At the PET-OMat-S (machine-learned potential) level, a Pb substitutional on In in CdIn₂Se₄ (cadmium indium selenide) (I4₁/amd) (1 of 8 replaced) shows a substitution energy E_sub of 0.95 eV. According to r2SCAN, Ba2SnTeS6 (Pmn21) (remark: doubtful: it includes the strain energy of another functional's geometry) has an enthalpy of formation of -1.12 eV per atom. At the PBEsol level, Al₂As₂InN (P3m1) shows a lowest optical phonon frequency at Γ (imaginary shown as negative) of 52.23 cm⁻¹. At the HSE06 level, a W substitutional on Ta in CoTa₂ (I4/mcm) (1 of 16 replaced) shows a density of states within about 0.4 eV of the Fermi energy of 0.648 states/eV per atom. At the revTPSS level, A15 Cr₃Ir shows a calculated VBM–CBM gap of 0.00 eV. As measured, Cr3Ir (Pm-3n) has a band gap of 0 eV (a metal, no gap). According to LDA, the (110) surface of RbKS (Pnma) (10.6 Å film) has an electron affinity χ of 1.10 eV. According to HSE06, an As substitutional on N (site 4 of 6) in MoN₃Sr (P1) (1 of 18 replaced) (remark: doubtful: it includes the strain energy of another functional's geometry) has a substitution energy E_sub of 2.45 eV. According to SevenNet-0 (machine-learned potential), Sc3Au2Cu (P4/mmm) has a C44 of 21.09 GPa, a νH of 0.427, a polycrystalline longitudinal sound velocity of 3.679 km/s, a speed of sound (shear waves, polycrystal) of 1.311 km/s and a Debye temperature ΘD from the average sound velocity of 166.3 K. At the r2SCAN level, In substituting for Mg in MgPd2Ga (Fm-3m) (1 in 8) shows a density of states within about 0.4 eV of the Fermi energy of 0.369 states/eV per atom. At the r2SCAN+D3(BJ)-ATM level, the (11-20) facet of BCNa (P6₃/mmc) (film thickness 4.2 Å) shows a surface formation energy of 1.98 J/m2. According to PBEsol, a Pb substitutional on Ag in Ag₂Ba₄Ga (R-3m) (1 of 8 replaced) has a density of states within about 0.4 eV of the Fermi energy of 0.815 states/eV per atom. At the r2SCAN+D3(BJ)-ATM level, the (010) surface of BaTiO3 (C2/c) (10.8 Å film) shows an IP of 5.72 eV. At the HSEsol level, the (100) facet of Pd₃Ti (I4/mmm) (film thickness 3.9 Å) shows a calculated VBM–CBM gap of 0.00 eV. At the HSEsol level, AuCa₂Ge₄Pt₃ (P-4m2) shows a density of states within about 0.4 eV of the Fermi energy of 0.332 states/eV per atom. At the MS0 level, a neutral Cu vacancy defect (next to 4 Ag and 8 Cu) in AgCu₆Pt (P4/mmm) (relative to the pure elements, supercell of 32 atoms) (remark: doubtful: it includes the strain energy of another functional's geometry) shows a formation energy of 0.89 eV. At the r2SCAN level, Mo substituting for Si (12-fold site) in C49 TiSi2 (Cmcm) (5% Mo) shows an a of 3.544 angstrom, a cell parameter along the b axis of 13.47 angstrom, a lattice parameter c of 3.608 angstrom, an average distance from the dopant site to its 12 nearest neighbors of 2.753 angstrom and a volumetric strain based on volume per atom of 1.165 %.